Crystal; Symmetry; System; Functional; Remark; Result
L12 Ni₃Ge; -; arsenic on the germanium site (As_Ge), 12.5% As; DFT-HSE06; doubtful: the average over energy may be far from the value at the Fermi level itself, and can even change the other way; DOS near E_F (about ±0.4 eV) 0.333 states/eV per atom
SrZn3Ga; I4mm; neutral Sr vacancy, 25-atom cell; HISS; -; DOS near E_F (about ±0.4 eV) 0.358 states/eV per atom
chromium aluminium carbide MAX phase; -; iridium on the aluminum site (Ir_Al), 1 in 8; OFR2; -; "DOS near E_F (about ±0.4 eV) 0.740 states/eV per atom; spin polarization ratio near the Fermi energy 9.82 %; total spin moment m_s of the cell 12.58 μ_B; maximum spin magnetic moment on a single atom 1.041 μ_B"
CoPt2Ni; Cm; -; BEEF-vdW; -; "DOS near E_F (about ±0.4 eV) 1.264 states/eV per atom; spin polarization ratio near the Fermi energy -54.29 %; maximum spin magnetic moment on a single atom 1.936 μ_B"